formula  case  functional  remark  result
an isolated pair of neutral Li and O atoms  lowest electronic state found, head-on collision, by centre-of-mass energy  scalar-relativistic LDA  not checked against measurements  distance of closest approach (at 1 eV) 1.052 Å; distance of closest approach (at 3 eV) 0.994 Å; distance of closest approach (at 10 eV) 0.862 Å; distance of closest approach (at 30 eV) 0.654 Å; distance of closest approach (at 100 eV) 0.4279 Å; distance of closest approach (at 300 eV) 0.2817 Å
Nb–Mo pair (neutral atoms, isolated)  lowest-energy electronic solution found, head-on encounter, energy as E<sub>CM</sub>  scalar-relativistic r2SCAN  not checked against measurements  distance of closest approach (at 1000 eV) 0.666 Å; distance of closest approach (at 3000 eV) 0.4729 Å
an isolated pair of neutral S and Xe atoms  lowest electronic state found, head-on collision, by centre-of-mass energy  scalar-relativistic PBE0  not checked against measurements  distance of closest approach (at 1000 eV) 0.585 Å; distance of closest approach (at 3000 eV) 0.3925 Å
Rh–In pair (neutral atoms, isolated)  lowest-energy electronic solution found, head-on encounter, energy as E<sub>CM</sub>  scalar-relativistic LDA  not checked against measurements  distance of closest approach (at 1000 eV) 0.703 Å; distance of closest approach (at 3000 eV) 0.507 Å
Cl–Mo pair (neutral atoms, isolated)  lowest-energy electronic solution found, head-on encounter, energy as E<sub>CM</sub>  scalar-relativistic CCSD(T)  not checked against measurements  distance of closest approach (at 1 eV) 1.745 Å; distance of closest approach (at 3 eV) 1.676 Å; distance of closest approach (at 10 eV) 1.519 Å; distance of closest approach (at 30 eV) 1.302 Å; distance of closest approach (at 100 eV) 1.033 Å; distance of closest approach (at 300 eV) 0.796 Å
Cs–Ta pair (neutral atoms, isolated)  lowest-energy electronic solution found, head-on encounter, energy as E<sub>CM</sub>  scalar-relativistic ωB97M-V  not checked against measurements; lacks spin-orbit coupling, which matters here  distance of closest approach (at 1 eV) 2.402 Å; distance of closest approach (at 3 eV) 2.172 Å; distance of closest approach (at 10 eV) 1.879 Å; distance of closest approach (at 30 eV) 1.599 Å; distance of closest approach (at 100 eV) 1.289 Å
Zn–Ir pair (neutral atoms, isolated)  lowest-energy electronic solution found, head-on encounter, energy as E<sub>CM</sub>  scalar-relativistic MP2  not checked against measurements; lacks spin-orbit coupling, which matters here; less sure, as one determinant describes the pair poorly  distance of closest approach (at 1 eV) 1.909 Å; distance of closest approach (at 3 eV) 1.768 Å; distance of closest approach (at 10 eV) 1.591 Å; distance of closest approach (at 30 eV) 1.370 Å
an isolated pair of neutral Ar and V atoms  lowest electronic state found, head-on collision, by centre-of-mass energy  scalar-relativistic Hartree-Fock  not checked against measurements  distance of closest approach (at 1 eV) 2.408 Å; distance of closest approach (at 3 eV) 1.969 Å; distance of closest approach (at 10 eV) 1.618 Å; distance of closest approach (at 30 eV) 1.300 Å; distance of closest approach (at 100 eV) 0.956 Å; distance of closest approach (at 300 eV) 0.714 Å
Te–Re pair (neutral atoms, isolated)  lowest-energy electronic solution found, head-on encounter, energy as E<sub>CM</sub>  scalar-relativistic r2SCAN  not checked against measurements  distance of closest approach (at 1000 eV) 0.752 Å; distance of closest approach (at 3000 eV) 0.554 Å
Se–Xe pair (neutral atoms, isolated)  lowest-energy electronic solution found, head-on encounter, energy as E<sub>CM</sub>  scalar-relativistic MP2  not checked against measurements  distance of closest approach (at 1 eV) 2.367 Å; distance of closest approach (at 3 eV) 2.067 Å; distance of closest approach (at 10 eV) 1.790 Å; distance of closest approach (at 30 eV) 1.522 Å; distance of closest approach (at 100 eV) 1.209 Å; distance of closest approach (at 300 eV) 0.933 Å
Cu–Ba pair (neutral atoms, isolated)  lowest-energy electronic solution found, head-on encounter, energy as E<sub>CM</sub>  scalar-relativistic Hartree-Fock  not checked against measurements  distance of closest approach (at 3 eV) 2.112 Å; distance of closest approach (at 10 eV) 1.697 Å; distance of closest approach (at 30 eV) 1.398 Å; distance of closest approach (at 100 eV) 1.109 Å; distance of closest approach (at 300 eV) 0.878 Å; distance of closest approach (at 1000 eV) 0.644 Å
an isolated pair of neutral Te and Xe atoms  lowest electronic state found, head-on collision, by centre-of-mass energy  scalar-relativistic Hartree-Fock  not checked against measurements  distance of closest approach (at 1 eV) 2.995 Å; distance of closest approach (at 3 eV) 2.436 Å; distance of closest approach (at 10 eV) 2.008 Å; distance of closest approach (at 30 eV) 1.684 Å; distance of closest approach (at 100 eV) 1.330 Å; distance of closest approach (at 300 eV) 1.033 Å
an isolated pair of neutral Se and Kr atoms  lowest electronic state found, head-on collision, by centre-of-mass energy  scalar-relativistic Hartree-Fock  not checked against measurements  distance of closest approach (at 1 eV) 2.675 Å; distance of closest approach (at 3 eV) 2.174 Å; distance of closest approach (at 10 eV) 1.729 Å; distance of closest approach (at 30 eV) 1.434 Å; distance of closest approach (at 100 eV) 1.123 Å; distance of closest approach (at 300 eV) 0.849 Å
Y–Au pair (neutral atoms, isolated)  lowest-energy electronic solution found, head-on encounter, energy as E<sub>CM</sub>  scalar-relativistic CCSD(T)  not checked against measurements  distance of closest approach (at 1 eV) 1.967 Å; distance of closest approach (at 3 eV) 1.880 Å; distance of closest approach (at 10 eV) 1.701 Å; distance of closest approach (at 30 eV) 1.472 Å; distance of closest approach (at 100 eV) 1.201 Å
Si–S pair (neutral atoms, isolated)  lowest-energy electronic solution found, head-on encounter, energy as E<sub>CM</sub>  scalar-relativistic r2SCAN  not checked against measurements  distance of closest approach (at 1 eV) 1.468 Å; distance of closest approach (at 3 eV) 1.428 Å; distance of closest approach (at 10 eV) 1.324 Å; distance of closest approach (at 30 eV) 1.154 Å; distance of closest approach (at 100 eV) 0.875 Å; distance of closest approach (at 300 eV) 0.625 Å
Co–Ba pair (neutral atoms, isolated)  lowest-energy electronic solution found, head-on encounter, energy as E<sub>CM</sub>  scalar-relativistic Hartree-Fock  not checked against measurements  distance of closest approach (at 10 eV) 1.740 Å; distance of closest approach (at 30 eV) 1.382 Å; distance of closest approach (at 100 eV) 1.092 Å; distance of closest approach (at 300 eV) 0.866 Å; distance of closest approach (at 1000 eV) 0.631 Å; distance of closest approach (at 3000 eV) 0.4527 Å
S–Zr pair (neutral atoms, isolated)  lowest-energy electronic solution found, head-on encounter, energy as E<sub>CM</sub>  scalar-relativistic CCSD(T)  not checked against measurements  distance of closest approach (at 1 eV) 1.668 Å; distance of closest approach (at 3 eV) 1.620 Å; distance of closest approach (at 10 eV) 1.498 Å; distance of closest approach (at 30 eV) 1.307 Å; distance of closest approach (at 300 eV) 0.783 Å; distance of closest approach (at 1000 eV) 0.533 Å
an isolated pair of neutral Cd and Cs atoms  lowest electronic state found, head-on collision, by centre-of-mass energy  scalar-relativistic PBE0  not checked against measurements  distance of closest approach (at 1 eV) 2.840 Å; distance of closest approach (at 3 eV) 2.379 Å; distance of closest approach (at 10 eV) 1.938 Å; distance of closest approach (at 30 eV) 1.592 Å; distance of closest approach (at 100 eV) 1.260 Å; distance of closest approach (at 300 eV) 1.000 Å
Ar–Au pair (neutral atoms, isolated)  lowest-energy electronic solution found, head-on encounter, energy as E<sub>CM</sub>  scalar-relativistic MP2  not checked against measurements  distance of closest approach (at 1 eV) 2.209 Å; distance of closest approach (at 3 eV) 1.924 Å; distance of closest approach (at 10 eV) 1.637 Å; distance of closest approach (at 30 eV) 1.378 Å; distance of closest approach (at 100 eV) 1.093 Å; distance of closest approach (at 300 eV) 0.854 Å
Ar–Te pair (neutral atoms, isolated)  lowest-energy electronic solution found, head-on encounter, energy as E<sub>CM</sub>  scalar-relativistic CCSD(T)  not checked against measurements  distance of closest approach (at 1 eV) 2.596 Å; distance of closest approach (at 3 eV) 2.086 Å; distance of closest approach (at 10 eV) 1.741 Å; distance of closest approach (at 30 eV) 1.457 Å; distance of closest approach (at 100 eV) 1.144 Å; distance of closest approach (at 300 eV) 0.854 Å
Ga–Lu pair (neutral atoms, isolated)  lowest-energy electronic solution found, head-on encounter, energy as E<sub>CM</sub>  scalar-relativistic PBE0  not checked against measurements  distance of closest approach (at 1000 eV) 0.655 Å; distance of closest approach (at 3000 eV) 0.4789 Å
Mg–Sc pair (neutral atoms, isolated)  lowest-energy electronic solution found, head-on encounter, energy as E<sub>CM</sub>  scalar-relativistic Hartree-Fock  not checked against measurements  distance of closest approach (at 1 eV) 2.663 Å; distance of closest approach (at 3 eV) 2.082 Å; distance of closest approach (at 10 eV) 1.584 Å; distance of closest approach (at 30 eV) 1.242 Å; distance of closest approach (at 100 eV) 0.916 Å; distance of closest approach (at 300 eV) 0.631 Å
Br–Lu pair (neutral atoms, isolated)  lowest-energy electronic solution found, head-on encounter, energy as E<sub>CM</sub>  scalar-relativistic ωB97M-V  not checked against measurements  distance of closest approach (at 1000 eV) 0.673 Å; distance of closest approach (at 3000 eV) 0.4968 Å
Ge–Cd pair (neutral atoms, isolated)  lowest-energy electronic solution found, head-on encounter, energy as E<sub>CM</sub>  scalar-relativistic LDA  not checked against measurements  distance of closest approach (at 1000 eV) 0.635 Å; distance of closest approach (at 3000 eV) 0.458 Å